Simulation summary

[HSE06 (partly with r2SCAN force constants) + T-matrix and Boltzmann transport] zinc-blende InP, Cu incorporated on the In sublattice (CuIn), q = -2, n_def = 1 × 10²⁰ cm⁻³, no scattering by free carriers (remark: the same calculation in r2SCAN missed its lab check on dopants that give free carriers; the change in the bonds probably reaches beyond the atoms calculated): average phonon-defect relaxation rate 1/τ at 0.5 THz, mass mismatch only = 0.0090 ns⁻¹, average phonon-defect relaxation rate 1/τ at 1 THz, mass mismatch only = 0.17 ns⁻¹, average phonon-defect relaxation rate 1/τ at 1.5 THz, mass mismatch only = 1.3 ns⁻¹, average phonon-defect relaxation rate 1/τ at 2 THz, mass mismatch only = 8.2 ns⁻¹, average phonon-defect relaxation rate 1/τ at 3 THz, mass mismatch only = 54 ns⁻¹
[optB88-vdW//rev-vdW-DF2] the reaction CH3CHCH* → CH2CHCH* + H* on Al-terminated θ-CuAl2(001) (remark: not checked against measurements): energy of reaction with all species adsorbed separately = 0.54 eV
[transition-state theory on rev-vdW-DF2//r2SCAN+rVV10] a-Al2O3 with a surface OH coverage of 7.2 per nm², reaction O-H* + MoO2Cl2 → O-MoO2Cl* + HCl at a full inhibitor layer of HCOOH (bound by HCOOH + OH* → CHO2* + H2O; 4.5 per nm²), less one molecule per cell,, surface cell area 1.11 nm², p = 10 Pa (remark: not checked against measurements; an unconfirmed saddle; one patch of a glass that a learned potential made; the slab has a lower form; with estimated vibrations): log10 of the net rate per site in s⁻¹ at 250 °C, ignoring competing reactions = -5.7, log10 of the net rate per site in s⁻¹ at 400 °C, ignoring competing reactions = -4.5, log10 of the net rate per site in s⁻¹ at 550 °C, ignoring competing reactions = -3.7
[r2SCAN+rVV10] hydrogen-passivated silicon (111) surface, reaction SiCl4(g) + H* → SiCl3* + HCl(g) (exchange with a surface group; the two bonds swap partners) at a surface Si atom, computational cell spanning 1.15 nm^2 (remark: not checked against measurements): activation energy from the adsorbed state = 2.67 eV, transition-state energy relative to the separated reactants = 2.39 eV, Ea,rev (from adsorbed products) = 2.05 eV, overall energy barrier including desorption (largest rise from any state to a subsequent one) = 2.67 eV
[PBEsol ΔSCF on r2SCAN+rVV10 geometries] InGaZnO4 (amorphous, bare surface), C atom (in C5H5; bonded to H and 2 C; one of 4 alike) of reacted MgCp2 (split into C5H5Mg (on O and Zn) and C5H5 (on In)), coverage = 0.86/nm2 (remark: not checked against measurements; one small patch, and a learned potential made the glass; other products may be lower): C 1s XPS chemical shift vs. C bonded to H, 2 C and Mg in gaseous Cp2Mg = -0.68 eV
[r²SCAN] Ti-doped monoclinic HfO2 (P21/c) with 6.25% of cation sites substituted, epitaxially strained to the (111) plane of the polar phase at -3% biaxial strain, in its own lowest-energy orientation, single Hf30Ti2O64 SQS (remark: not checked against measurements; the monoclinic phase is strongly distorted): relative energy with respect to the ferroelectric Pca2_1 film = -44.0 meV per formula unit
[HISS] HfO2 [Pca21], vacancy of O, on the O site with 4 Hf neighbours at a mean 2.18 Å, net spin 1 μB at charge -1 and 0 μB at charge -2 (remark: such values missed their lab check): luminescence band width at 0 K for capture of a hole by the defect with charge -2 = 0.47 eV
[HISS] O vacancy near the interface of SiO2 deposited on the polar faces of GaN, 6.1 Å into the amorphous SiO2 from interface 1, the Ga face, (0001), of GaN against SiO2, total charge 0, reaction: Si-Si + H2O → Si-OH + H-Si (remark: one path at one site in one model; may include a change elsewhere in the stack; not checked against measurements): EIS relative to neutral site + H2O(g) = -0.02 eV, apparent reaction barrier measured from the isolated neutral site and gaseous H2O = 0.90 eV, energy of the reaction-path end point relative to the neutral site and H2O at infinite separation = -2.87 eV